First-principles data

At the PBEsol level, Co at a Ni site of the [-111] Σ7 (321) symmetric tilt grain boundary in NiAl with the CsCl structure (0.92 nm² per solute atom) (remark: not checked against measurements) shows a Rice-Wang strengthening energy per solute atom (positive = strengthening, negative = embrittling), solute in its most stable site on either fracture surface of 0.09 eV.

At the r2SCAN level, Ga at the Σ5 symmetric tilt grain boundary with [001] tilt axis and (310) GB plane in bcc Mo (0.78 nm² per solute atom) (remark: only its sign was checked against measurements) shows a Rice-Wang strengthening energy per solute atom (positive = strengthening, negative = embrittling), solute in its most stable site on either fracture surface of -1.42 eV and a W_sep(segregated) − W_sep(clean), solute at the lowest-energy site on either fracture surface of -0.29 J m⁻².

According to RPBE, B at the Σ9 (221)[1-10] symmetric tilt grain boundary in bcc W (one solute atom per 0.90 nm²) (remark: only its sign in r2SCAN was checked against measurements) has a change in ideal work of separation per segregant atom, Rice-Wang thermodynamic model, segregant remaining at its as-fractured site (negative if embrittling) of 1.94 eV.

At the PBEsol level, Sn substituting for Al at the (112)[1-10] symmetric tilt grain boundary in θ-CuAl2 (one solute atom per 0.83 nm²) (remark: not checked against measurements; the fracture surfaces are metastable) shows a Rice-Wang strengthening energy per solute atom (positive = strengthening, negative = embrittling), solute in its most stable site on either fracture surface of -1.08 eV.

At the PBEsol level, Mg at the fcc Cu Σ27(115)[1-10] symmetric tilt grain boundary (1.00 nm² per solute atom) (remark: only its sign in r2SCAN was checked against measurements) shows a Rice-Wang strengthening energy per solute atom (positive = strengthening, negative = embrittling), solute in its most stable site on either fracture surface of -0.36 eV.

According to r2SCAN, Ni substituting for W at the coincidence interface of tetragonal WSi2(110) with Ti-terminated TiN(111) (one solute atom per 0.71 nm², matched at 4:9 surface cells, rotated by 0.2°, TiN strained by 1.2% and 0.4%) (remark: this method missed its lab check; an idealized interface, with no sites tried inside the TiN; the conductor would break within itself first) has a solute-induced change in the work of separation per solute atom in the Rice-Wang model, solute on the TiN side after fracture (negative = embrittling) of 1.77 eV and a ΔW_sep/A, solute on the TiN fracture surface of 0.40 J m⁻².

According to PBEsol, the P-for-Mo substitution at the coincidence interface of TiN(001) on tetragonal MoSi2(110) (one solute atom per 1.06 nm², with TiN strained 2.7% and -3.8% to fit a 6:12 surface-cell match at 1.7° rotation) (remark: the same calculation in r2SCAN missed its lab check; an idealized interface, with no sites tried inside the TiN) has a solute-induced change in the work of separation per solute atom in the Rice-Wang model, solute on the MoSi2 side after fracture (negative = embrittling) of -1.53 eV.

At the RPBE level, Ge at the (10-12)[1-210] symmetric tilt grain boundary of hcp Ru (0.69 nm² per solute atom) (remark: only its sign in r2SCAN was checked against measurements) shows a change in ideal work of separation per segregant atom, Rice-Wang thermodynamic model, segregant remaining at its as-fractured site (negative if embrittling) of -0.55 eV.

At the r2SCAN level, Mg at the Σ3 (111)[1-10] symmetric tilt grain boundary in fcc Rh (one solute atom per 0.75 nm²) (remark: only its sign was checked against measurements; the host has moments that may be an artifact) shows a Rice-Wang strengthening energy per solute atom (positive = strengthening, negative = embrittling), solute in its most stable site on either fracture surface of -0.55 eV and a W_sep(segregated) − W_sep(clean), solute at the lowest-energy site on either fracture surface of -0.12 J m⁻².

At the RPBE level, Mg substituting for Al at the Σ5 (310)[001] symmetric tilt grain boundary in IrAl with the CsCl structure (0.85 nm² per solute atom) (remark: not checked against measurements) shows a Rice-Wang strengthening energy per solute atom (positive = strengthening, negative = embrittling), solute in its most stable site on either fracture surface of 0.03 eV.

At the RPBE level, As-segregated Mo(001)/TiN(001) coincidence interface (one solute atom per 0.79 nm², with TiN strained -0.7% and -0.7% to fit a 8:9 surface-cell match at 45° rotation) (remark: the same calculation in r2SCAN missed its lab check; an idealized interface, with no sites tried inside the TiN) shows a solute-induced change in the work of separation per solute atom in the Rice-Wang model, solute on the TiN side after fracture (negative = embrittling) of 1.70 eV.

According to PBEsol, the Σ3 (111)[1-10] symmetric tilt CSL boundary in CsCl-type RhAl with Al substituted by Nb (0.61 nm² per solute atom) (remark: not checked against measurements; the fracture surfaces are metastable) has a Rice-Wang strengthening energy per solute atom (positive = strengthening, negative = embrittling), solute in its most stable site on either fracture surface of -1.04 eV.